Simulation summary

Compound & Case & Theory & Remark & Result \\
\hline
CHCNCH(ads) → CHNC(ads) + CH(ads) on Ru(10$\bar{1}$1) & - & harmonic transition-state theory on r2SCAN+rVV10//rev-vdW-DF2 & the same calculation in rev-vdW-DF2 missed its lab check on barriers & log10(k$_1$/s⁻¹), forward step, T = 200 °C 6.0; log10(k$_1$/s⁻¹), forward step, T = 300 °C 7.3; log10(k$_1$/s⁻¹), forward step, T = 400 °C 8.2; log₁₀(k_−1/s⁻¹), reverse step, per site with θ = 1 for each reacting adsorbate, T = 300 °C -2.3 \\
cyclopentadienyl (Cp) adlayer on Al/Ni-terminated NiAl(110) & A = 1.64 nm² & RPBE//rev-vdW-DF2 & not checked against measurements; a forced packing, past saturation & mean formation energy per adsorbate at 6.1 per nm², against CH$_4$(g) and H$_2$(g) 8.62 eV \\
wurtzite Al0.75Sc0.25N with As on 4.17% of the anion sites & stress-free, one quasi-random Al36Sc12N46As2 cell & r²SCAN & the same calculation in r2SCAN+rVV10 missed its lab check & electromechanical coupling coefficient k_t² 10.9 % \\
reaction intermediate of MoF$_6$ + TiCl$_4$ → MoClF$_5$ + TiCl$_3$F (ligand exchange, gas phase) & total spin 0, having both the existing and the new bonds & ωB97M-V//ωB97X-D3(BJ) & not checked against measurements & enthalpy at 298 K with respect to the infinitely separated reactants 38.3 kJ/mol \\
Al/Ta co-substituted HfO$_2$ (monoclinic, P21/c) with cation fractions of 6.25% and 6.25%, respectively & epitaxially strained to the (001) plane of the polar phase at -2% biaxial strain, in its own lowest-energy orientation, single Hf$_{28}$Al$_2$Ta$_2$O$_{64}$ SQS & GGA-PBEsol & not checked against measurements & average clamped static dielectric constant 18.2; strain-clamped static relative permittivity normal to the film, longest cell axis out of plane and unique twofold axis in plane 15.5; ε$_∞$ (mean) 5.00; smallest principal value of ε$_r$^S (static) 15.1; intermediate principal clamped static permittivity ε^S 19.5; largest principal static dielectric constant at fixed strain 19.9 \\
gas-phase dissociation ZnMe(NMe2)⁻ → ZnMe + NMe2⁻ & - & ωB97M-V//ωB97X-D3(BJ) & not checked against measurements; the ion is at best metastable & energy change on dissociation at 0 K 2.16 eV \\
bare W(110) slab & reaction MoCl5 → MoCl4* + Cl* at a full inhibitor layer of acetylacetone (enol) (bound by Hacac → C5H7O2* + ½ H2; 2.7 per nm²), less one molecule per cell,, supercell area of 1.48 nm² & optB88-vdW//r2SCAN+rVV10 & not checked against measurements; its electronic state is in doubt; other bonds change too & E(adsorbed products) − E(separated reactants) -5.95 eV \\
0°-aligned MoSe$_2$ homobilayer with a lateral offset midway between those of AbA BcB and AbA CaC stacking & stacking notation starts at the bottom, capitals mark anions & rev-vdW-DF2 in Quantum ESPRESSO on VASP's geometries & not checked against measurements; sensitive to the choice of valence shells & E − E(AbA BcB) 14.57 meV per unit cell \\
Hf(NMe2)4* on bare Mo(110) & molecular adsorption, coverage 0.89 nm⁻² & RPA@PBEsol//r2SCAN+rVV10 & not checked against measurements & binding energy to the surface (negative if bound) -3.07 eV \\
amorphous SiO$_2$ film surface with an areal OH density of 4.1/nm² & reaction [C5H13O2Si]* + Ru(PhEt)(Et-chd) → [C5H13O2Si]Ru(PhEt)* + Et-chd (Ru(PhEt)(Et-chd) = (1-ethyl-1,4-cyclohexadiene)(ethylbenzene)ruthenium) at a full inhibitor layer of trimethoxy(propyl)silane (bound by Si(nPr)(OMe)3 + H* → SiC5H13O2* + CH4O; 2.8 per nm²), less one molecule per cell,, supercell area of 1.45 nm² & rev-vdW-DF2//r2SCAN+rVV10 & not checked against measurements; from a constrained structure, not a true saddle; one patch of a glass that a learned potential made; the constraint may raise the top; the products lie above the transition state; the slab has a lower form & apparent activation energy relative to the separated reactants 2.21 eV \\
wurtzite GaN with 4.17% of the anions replaced by P & supercell of Ga$_{48}$P$_2$N$_{46}$, σ$_{ij}$ = 0 for all components & LDA & not checked against measurements & ε$_{11}$^S (static, ⊥ c) 10.08; static k value along c at fixed strain 11.26 \\
non-crystalline GeO$_2$ & reaction Ge-O + H2 → Ge-H + H-O of one molecule with one Ge-O bond, one scissile bond of 1.77 Å selected for a low-lying transition state, with 4 O around the target Ge and 2 Ge around the leaving O, whose other bond is at 116° to it & r2SCAN+rVV10 & not checked against measurements; a learned potential made the glass & ΔE(free molecule + empty glass → pre-reaction complex) -0.10 eV \\
*PF$_2$ → *PF + *F over Ir(111) & - & harmonic transition-state theory on optB88-vdW//rev-vdW-DF2 & the same calculation in rev-vdW-DF2 missed its lab check on barriers & log10(k$_1$/s⁻¹), forward step, T = 200 °C 2.5; log10(k$_1$/s⁻¹), forward step, T = 300 °C 4.3; log10(k$_1$/s⁻¹), forward step, T = 400 °C 5.6; log₁₀(k_−1/s⁻¹), reverse step, per site with θ = 1 for each reacting adsorbate, T = 300 °C 9.1 \\
Ga-Zn-O in the amorphous phase (Ga:Zn at. ratio 1:1) & Zn atom (neighbours O at 1.86, 1.96 and 2.02 Å; nearest metal Zn at 2.99 Å; 2.1 Å from the defect) at an O vacancy (charge +1; the missing O was bonded to 1 Ga and 3 Zn; nearest metals Zn at 1.9 Å, Zn at 1.9 Å, Ga at 2.0 Å, Zn at 2.1 Å and Zn at 3.7 Å) & HSE06 on r2SCAN geometries & not checked against measurements; a learned potential made the glass; the isotropic part lacks core polarization; this form is never the stable one in HSE06 & ⁶⁷Zn isotropic hf coupling 44.6 MHz; ⁶⁷Zn hyperfine principal value (smallest in magnitude) 39.4 MHz; ⁶⁷Zn HFC tensor principal value of intermediate magnitude 41.3 MHz; ⁶⁷Zn HFC tensor principal value of greatest magnitude 53.0 MHz \\
tetragonal (P42/nmc) ZrO2 with Y on 12.5% of the cation sites and compensating vacancies on 3.12% of the O sites, with the dopants clustered on neighbouring sites & supercell of Zr$_{28}$Y$_4$O$_{62}$, σ$_{ij}$ = 0 for all components & r2SCAN+rVV10 & - & volume per cation 33.87 Å^3 \\
amorphous silicon oxycarbide with 9% C and no H (modelled as Si42C10O64) & one Ne atom, at one cell's bottleneck, in a ring of 7 Si and 7 O atoms, centred 2.28 Å from the nearest atom of the undisturbed glass, closest contact Ne to O 2.43 Å & r2SCAN+rVV10 & not checked against measurements; the glass is a bond-switching model & activation energy for permeation, from the gas phase to the top of the easiest path through the glass 0.19 eV; diffusion barrier (highest point on the lowest-barrier path through the glass, relative to the lowest-energy site) 0.33 eV; ZPE correction to the permeation barrier 0.02 eV \\
4H-SiC (P63mc) with Al on 2.78% of the C sites (1.3×10²¹ cm⁻³) & periodic array of neutral dopants, site beside 4 Si (quasi-cubic), at the undoped r2SCAN lattice, site symmetry 3m, no spin-orbit coupling & TASK on r2SCAN geometries & not checked against measurements; another form is close in energy, and other methods may prefer it & computed mean energy of the lowest minority-spin impurity band in the gap (above the valence band edge) 1.13 eV; computed bottom of the lowest minority-spin impurity band in the gap (above the valence band edge) 0.95 eV; computed top of the lowest minority-spin impurity band in the gap (above the valence band edge) 1.34 eV; filling fraction of the lowest-lying minority-spin impurity band within the gap 100 %; share on Al of the lowest minority-spin impurity band in the gap 21 %; contribution from atoms neighbouring the Al impurity to the lowest-lying minority-spin defect band in the gap 34 % \\
gaseous GeFCl & name: chlorofluorogermylene & ωB97M-V//ωB97X-D3(BJ) & - & vertical ionization potential 11.00 eV \\
a free-standing (101) film of 8 cation layers cut from polar orthorhombic (Pca21) Hf0.5Zr0.5O2 & polar axis c, Hf and Zr in alternate planes, with 3 H2O taken up on each face per 37 Å² cell & r2SCAN+rVV10 & not checked against measurements; it may have no barrier to the lower form; only metastable & avg. bond length (cation layer no. 1 from the +P surface) 2.123 Å; avg. bond length (cation layer no. 2 from the +P surface) 2.136 Å; avg. bond length (cation layer no. 3 from the +P surface) 2.136 Å; avg. bond length (cation layer no. 4 from the +P surface) 2.125 Å; avg. bond length (cation layer no. 5 from the +P surface) 2.131 Å; avg. bond length (cation layer no. 6 from the +P surface) 2.127 Å \\
isolated system of one neutral argon atom and one neutral lanthanum atom & most stable electronic state found within the spin-unrestricted approach & scalar-relativistic r2SCAN & - & mean-square total spin ⟨S²⟩ at a distance of 0.25 Å 0.76; mean-square total spin ⟨S²⟩ at a distance of 0.3 Å 1.76; mean-square total spin ⟨S²⟩ at a distance of 0.35 Å 1.75; mean-square total spin ⟨S²⟩ at a distance of 0.4 Å 0.77; mean-square total spin ⟨S²⟩ at a distance of 0.45 Å 0.75; mean-square total spin ⟨S²⟩ at a distance of 0.5 Å 0.76 \\
w-AlN(0001) capacitor (Ta(111) electrodes, shorted, V = 0) & 8 cation planes thick, bcc Ta strained to fit the film, abrupt single-domain model, at the interface that the polarization points away from & r2SCAN+rVV10 & not checked against measurements; an electrode reconstructed & distance between the film's outermost cation plane and the first electrode plane 2.47 Å; buckling of the first electrode layer 0.03 Å; Bader charge per unit area of the electrode half nearer the interface 4.37 e/nm²; avg. Bader charge, outermost film N -2.22 e; maximum height of the film's N atoms above its outermost cation plane 0.71 Å \\
silicon vacancy on the silicon-terminated (211) face of Ta$_2$Si in the CuAl$_2$ structure & as-cleaved surface cell kept, top atoms shifted to the lowest minimum found & r2SCAN + transition-state theory with r2SCAN vibrations & this method missed its lab check on pure metals' adatoms; this form of the face wouldn't be stable in equilibrium & lg D$_{defect}$ (D in cm²/s, 300 °C, along [$\bar{1}$11]) -14.0; log10 of the surface-layer thickness–diffusivity product for mass transport (δD, cm^3 s^-1), 100 °C, along [$\bar{1}$11], at exact stoichiometry -33.6; log10 of the surface-layer thickness–diffusivity product for mass transport (δD, cm^3 s^-1), 300 °C, along [$\bar{1}$11], at exact stoichiometry -25.3; log10 of the surface-layer thickness–diffusivity product for mass transport (δD, cm^3 s^-1), 400 °C, along [$\bar{1}$11], at exact stoichiometry -23.0 \\
isolated system of one neutral argon atom and one neutral arsenic atom & most stable electronic state found within the spin-unrestricted approach & scalar-relativistic PBE0 & unlike r2SCAN's & N$_α$ − N$_β$ at R = 0.3 Å 1 \\
polar o-HfO$_2$ with 6.25% of the cations replaced by Ti & (001)-oriented film at -2% biaxial strain, single Hf$_{30}$Ti$_2$O$_{64}$ special quasirandom structure & GGA-PBEsol & not checked against measurements & lattice constant a 5.114 Å; b-axis lattice constant 4.899 Å; lattice constant c 5.095 Å \\